Calculated properties

Q: What does HSE06 on r²SCAN+rVV10 geometries give for wurtzite GaN with Sr on 8.33% of the cation sites and Ge on 8.33% of the cation sites (stress-free, one quasi-random Ga40Sr4Ge4N48 cell, uniform polarization reversal through the layered hexagonal structure)?
A: The calculated energy band gap (at the transition state) is 2.11 eV.

Q: What does HSE06 on r²SCAN+rVV10 geometries give for a bilayer of HfSSe (S-Hf-Se from the bottom) in AbC BaC stacking (stacking sequence read from the bottom up, capital letters denote anions) (remark: not checked against measurements)?
A: The calculated energy band gap is 1.46 eV.

Task: estimate the HSE06 on r²SCAN+rVV10 geometries result for polar orthorhombic (Pca21) ZrO2 with Se on 3.12% of the anion sites (stress-free, Zr32O62Se2 cell, uniform polarization reversal with oxygen crossing the cation planes, through Pbcm).
Answer: calculated energy band gap (at the transition state) 3.05 eV

Task: estimate the DD-PBE0 on r²SCAN+rVV10 geometries result for perovskite SrTiO3 with 1 Bi_Sr and 1 Na_Sr substitutions in 8 formula units (energetically preferred among sampled configurations, mechanically free, P1 structure) (remark: not checked against measurements; functionals give different space groups).
Answer: calculated energy band gap 3.50 eV

Q: What does HSE06 on r²SCAN+rVV10 geometries give for the polar Pca2₁ phase of HfO2 with 6.25 cat.% La and 6.25 cat.% Ta ((001) film under 0% biaxial strain, one quasirandom Hf28La2Ta2O64 supercell, lowest of the unconstrained polarization-reversal paths found, 32 f.u. reversed)?
A: The calculated energy band gap (at the transition state) is 5.35 eV.

Q: What does HSE06 on r²SCAN+rVV10 geometries give for layered hexagonal (held flat) GaN with Mg on 8.33% of the cation sites and Ti on 8.33% of the cation sites (clamped to the wurtzite phase's (0001) plane at +2% biaxial strain, one quasi-random Ga40Mg4Ti4N48 cell) (remark: this method missed its lab check)?
A: The calculated energy band gap (counting any defect levels) is 2.75 eV.

Q: What does HSE06 on r²SCAN+rVV10 geometries give for Pca2₁ ZrO2 with 3.12% Zn on cation sites, compensated by vacancies on 1.56% of O sites (ε = 0% (biaxial), (001) film, Zr31ZnO63 SQS supercell, uniform P reversal along the tetragonal-mediated path)?
A: The calculated energy band gap (at the transition state) is 5.37 eV.

Q: What does HSE06 on r²SCAN+rVV10 geometries give for Al,V co-doped antipolar orthorhombic Pbca ZrO2 with 6.25% Al and 6.25% V on the cation sites (zero external stress, random alloy modelled by one Zr28Al2V2O64 SQS) (remark: not checked against measurements)?
A: The calculated energy band gap (counting any defect levels) is 3.15 eV.

Q: What does HSE06 on r²SCAN+rVV10 geometries give for the polar Pca2₁ phase of HfO2 with 9.38 cat.% Sc and 9.38 cat.% V (zero stress, single Hf26Sc3V3O64 SQS, homogeneous polarization switching via the tetragonal phase) (remark: the tetragonal structure is distorted)?
A: The calculated energy band gap (at the transition state) is 3.48 eV.

Q: What does PBEsol give for perovskite SrHfO3 with 1 In_Hf and 1 Ta_Hf substitutions in 8 formula units (lowest-energy configuration in the search, zero-stress geometry, symmetry P-1) (remark: not checked against measurements)?
A: The calculated energy band gap is 3.31 eV.

Task: estimate the PBEsol result for zinc blende ZnO co-doped with 25% Li and 25% Al on the cation sites (zero external stress, random alloy modelled by one Zn24Li12Al12O48 SQS) (remark: the same calculation in HSE06 missed its lab check).
Answer: calculated energy band gap (counting any defect levels) 1.32 eV

Q: What does HSE06 on r²SCAN+rVV10 geometries give for tetragonal (P42/nmc) HfO2 with Ti on 12.5% of the cation sites (clamped to the polar phase's (001) plane at -2% biaxial strain, in its own lowest orientation, one quasi-random Hf28Ti4O64 cell) (remark: not checked against measurements; the tetragonal cell is distorted, and is tetragonal only on average)?
A: The calculated energy band gap (counting any defect levels) is 5.01 eV.